Simulation summary

## Cu5 Pd4 Sb1 [P1̄]
DFT-r2SCAN results
electron occupation of the 5p subshell per antimony atom: 3.4
antimony 5p band centre (filled states only, Fermi level at zero): -5.03 eV

## As4 Ca2 Pt3 Rh1 [P4̄m2]
DFT-r2SCAN results
electron occupation of the 4p subshell per arsenic atom: 3.7
arsenic 4p band centre (filled states only, Fermi level at zero): -4.47 eV

## Ba3 Ga2 O8 Sc1 [C2/m]
DFT-r2SCAN results
electron occupation of the 4p subshell per gallium atom: 0.8
Ga 4p-band center vs. VBM (occupied states): -2.77 eV
electron occupation of the 2p subshell per oxygen atom: 5.1
O 2p-band center vs. VBM (occupied states): -1.56 eV

## Ag2CdSnSe2S2 [Fmm2]
r²SCAN+rVV10 results
electron occupation of the 4d subshell per silver atom: 9.8
Ag 4d-band center vs. VBM (occupied states): -3.31 eV
electron occupation of the 4d subshell per cadmium atom: 10
Cd 4d-band center vs. VBM (occupied states): -8.56 eV
electron occupation of the 5s subshell per tin atom: 1.2
Sn 5s-band center vs. VBM (occupied states): -8.73 eV